Simulation summary

Crystal, Symmetry, Case, Method, Calculated band gap [eV], observed
tetragonal Cu2NNi2, P4/mmm, +1.6% [110] uniaxial strain, DFT (PBE), 0.00, -
rock-salt LiCl, Fm-3m, +1% biaxial strain in the (111) plane, DFT (PBEsol), 6.22, "unstrained LiCl (NaCl structure, Fm-3m): band gap = 9.4 eV"
tetragonal ClCsI2Sn, P4/mmm, under an applied pressure of 2 GPa, DFT (PBE), 0.00, -
trigonal Al2As3In, P3m1, +1.6% [0001] uniaxial strain, DFT (PBEsol), 0.65, -
orthorhombic O4PtRh, Pmmm, under biaxial strain of -2.4% in the (001) plane, optB88-vdW, 0.00, -
CsAgO, Cmcm, -, SCAN, 1.60, -
orthorhombic Ba2Co3LaO7, Pmmm, -, DFT (PBEsol), 0.00, -
monoclinic Ag2Al3Cu3, C2/m, under an applied pressure of 2 GPa, DFT (r2SCAN), 0.00, -